clean Al(111), ordered monolayer of the alcohol C4H10O (R-OH → RO* + ½ H2, R = butyl), packing density 4.15 molecules/nm², 2 per supercell by rev-vdW-DF2 → count of tail torsion angles in the gauche state 0 per cell, average number of bonds to the surface 2.5 per molecule, mean d(O_mol–Al_surf) 2.01 Å
4H-SiC(0001), with one OH on each top Si atom, ordered monolayer of the aminosilane C16H37NSi (O-H* + R-SiMe2(NMe2) → O-SiMe2R* + HNMe2, R = dodecyl), 3.05 molecules per nm², 1 per cell by rev-vdW-DF2 (remark: on the hexagonally stacked one of this polytype's two terraces; the reference surface relaxed to a lower form) → count of tail torsion angles in the gauche state 0 per cell, average number of bonds to the surface 1 per molecule, bond length between the molecule's anchoring Si atom and the substrate O 1.68 Å
bare β-Ga2O3(010), ordered monolayer of the sulfonic acid C8H18O3S (R-SO3H → RSO3* + H*, R = octyl, H* on a surface anion), 1.46 molecules per nm², 1 per cell by rev-vdW-DF2 → count of tail torsion angles in the gauche state 0 per cell, average number of bonds to the surface 2 per molecule, mean d(O_mol–Ga_surf) 1.94 Å
unfunctionalized ZrN(100), ordered monolayer of the amine C8H19N (R-NH2 → RNH2*, R = octyl), packing density 4.77 molecules/nm², 1 per supercell by rev-vdW-DF2 → count of tail torsion angles in the gauche state 0 per cell, average number of bonds to the surface 1 per molecule, bond length between the molecule's anchoring N atom and the substrate Zr 2.45 Å
clean Ni(111), ordered monolayer of the thiol C11H22S (R-SH → RS* + ½ H2, R = undec-10-enyl), packing density 3.85 molecules/nm², 1 per supercell by rev-vdW-DF2 → count of tail torsion angles in the gauche state 0 per cell, average number of bonds to the surface 2 per molecule, mean d(S_mol–Ni_surf) 2.18 Å
clean rutile GeO2(110), ordered monolayer of the alcohol C10H5F17O (R-OH → RO* + H*, R = 1H,1H,2H,2H-perfluorodecyl, H* on a surface anion), packing density 2.24 molecules/nm², 2 per supercell by rev-vdW-DF2 (remark: sensitive to the slab's thickness) → count of tail torsion angles in the gauche state 1 per cell, average number of bonds to the surface 1 per molecule, mean d(O_mol–Ge_surf) 1.86 Å
clean Pd(111), ordered monolayer of the carboxylic acid C5H10O2 (R-COOH → RCOO* + ½ H2, R = butyl), packing density 3.81 molecules/nm², 1 per supercell by rev-vdW-DF2 (remark: r2SCAN+rVV10's magnetism here may be an artefact) → count of tail torsion angles in the gauche state 0 per cell, average number of bonds to the surface 2 per molecule, mean d(O_mol–Pd_surf) 2.10 Å